Computed values

Formula, Method, "Excess volume divided by interface area, δV [Å]", Nearest-neighbour Ru–Ru spacing (minimum) [Å]
70° (10 -6 -4 1)/(8 -6 -2 -9) asymmetric GB in hcp Ru, r2SCAN, 0.29, 2.39